{"formula": "Ge-Ge bond cleavage by HF in the germanium cluster model GeF3-GeH3 in water", "case": "3 additional explicit water molecules, 1 M etchant, associative mechanism", "xc": "B3LYP-D4/C-PCM", "remark": "this method missed its lab check; ωB97M-V's barriers for Ge and SiGe are far above those from measured etch rates", "free energy rise between the two structures that determine the ωB97M-V barrier (25 °C) [kJ mol⁻¹]": 209.3}
{"formula": "gaseous TiCpBr", "case": "name: bromo(cyclopentadienyl)titanium", "xc": "PBE0-D3(BJ)//ωB97X-D3(BJ)", "remark": "not checked against measurements; a ground state's spin is unsure", "electron affinity (adiabatic) [eV]": 0.69, "vertical detachment energy of the anion [eV]": 0.73}
{"formula": "reaction H2O* + O* → 2 OH* on Si-terminated MnP-type RhSi(011) (axes b < a < c)", "xc": "RPBE//rev-vdW-DF2", "remark": "the barrier may be too low, as DFT didn't follow the whole path; a lower minimum lies just before the saddle; the top lies below the separated reactants or products", "energy barrier measured from the isolated adsorbed reactants [eV]": -0.05}
{"formula": "WSi2", "sg": "I4/mmm", "case": "C11b crystal, shear plane (001), shear direction [100], cell otherwise free to relax", "xc": "RPBE", "remark": "past the first instability in r2SCAN", "shear stress (true) at 24.5% applied shear strain [GPa]": 36.0, "shear stress (true) at 25.4% applied shear strain [GPa]": 36.1, "shear stress (true) at 26.2% applied shear strain [GPa]": 36.1, "shear stress (true) at 27.1% applied shear strain [GPa]": 35.2, "shear stress (true) at 28% applied shear strain [GPa]": 33.1}
{"formula": "a-SiN:H with 20 at.% H (Si44N62H26 model)", "case": "reaction Si-N + HF → Si-F + H-N of one molecule with one Si-N bond, single typical site: bond length 1.8 Å, Si under attack with 4 N neighbors, departing N with 3 Si neighbors and angles to the bond of 113° and 140°", "xc": "transition-state theory on r2SCAN+rVV10", "remark": "not checked against measurements; the glass is a bond-switching model; the attacked bond doesn't fully break; a higher saddle may lie on the way; no tunnelling or back reaction", "log₁₀ A (pre-exponential factor A in s⁻¹, with zero-point correction, 900 °C)": 12.4}
{"formula": "Si2N2O", "sg": "Cmc21", "case": "interstitial As, in the lowest form on its migration path", "xc": "hybrid DFT (HSE06)", "remark": "a rival form or path lies close; not checked against measurements", "algebraically smallest eigenvalue of Pij, the elastic dipole tensor, in the -1 charge state with EF at the valence-band edge (positive if the crystal expands) [eV]": 2.1, "second-largest principal value of the elastic dipole tensor Pij at q = -1 with the Fermi level at the valence band edge (positive sign for expansion) [eV]": 5.4, "largest principal value of the elastic dipole tensor in charge state -1 with the Fermi level at the VBM (positive for lattice expansion) [eV]": 27.4}
{"formula": "gas-phase dissociative ionization e⁻ + Mo(C4H6) → Mo⁺ + 1,3-C4H6 + 2 e⁻", "case": "ligand: butadiene", "xc": "B2GP-PLYP-D3(BJ)//ωB97X-D3(BJ)", "remark": "not checked against measurements; a ground state's spin is unsure", "thermochemical threshold Eth(0 K) [eV]": 8.39}
{"formula": "W at the Σ11 (332)[1-10] symmetric tilt grain boundary in bcc Mo", "case": "Mo-site substitution, d = 1.9 Å from the GB plane, GB area per solute 0.93 nm²", "xc": "DFT (r2SCAN)", "remark": "this method missed its lab check", "solute segregation energy, referenced to a substitutional site in bulk Mo (negative values favour segregation) [eV]": 0.07}
{"formula": "reaction Ti(N(CH3)2)2Cl2* → Ti(N(CH3)2)Cl2* + N(CH3)2* on Si-terminated C54-TiSi2(111) precovered with 17.6 Si per nm²", "case": "surface cell area 1.36 nm²", "xc": "optB88-vdW//rev-vdW-DF2", "remark": "this method puts whole depositions too far uphill; the surface itself rearranges; the layer rearranges into a lower form than its reference; the layer has a lower arrangement that the search missed; the search may have missed a lower arrangement of the layer", "ΔE_rxn (species adsorbed separately) [eV]": -1.66}
{"formula": "4H-SiC(0001) that is otherwise covered with H", "case": "reaction H2(g) + Cl* → H* + HCl(g) (exchange with a surface group; the two bonds swap partners) at a surface Si atom, H on an adjacent Si, 0.98 nm² surface cell", "xc": "transition-state theory on HSE06-D3(BJ)//r2SCAN+rVV10", "remark": "not checked against measurements", "lg(r/s⁻¹) per free surface site, gas → TS, 1 Torr, 1100 °C": -5.2, "lg(r/s⁻¹) per free surface site, gas → TS, 1 Torr, 1350 °C": -3.7, "lg(r/s⁻¹) per free surface site, gas → TS, 1 Torr, 1600 °C": -2.6}
{"formula": "a-Ga-Zn-O (Ga:Zn = 1:5) containing an Cl_i defect", "case": "at a site where it rests at charge -1 as a chloride ion, with Cl bonded to Zn at 2.38 Å, Zn at 2.42 Å, Zn at 2.57 Å, Zn at 2.74 Å, Fermi level at the conduction band minimum, against ½Cl2", "xc": "HSE06 (relaxed in HSE06)", "remark": "a learned potential made the glass; not checked against measurements; one site in one model; includes a lasting rearrangement of the glass", "charged-state formation energy (q = -1) [eV]": -1.50}
{"formula": "Au", "sg": "Fm-3m", "case": "exchange of a solute Re atom with a neighboring Au vacancy, 2.92 Å hop along (0, 0.5, 0.5) in fractional coordinates", "xc": "PBEsol + a wind-force scattering model", "remark": "the same calculation in r2SCAN missed its lab check; the functionals differ widely; not relaxed in its magnetic state; may depend on the cell's size", "wind effective charge–resistivity product K for current along the hop direction (negative if the atom is pushed with the electrons) [micro-ohm cm]": -538}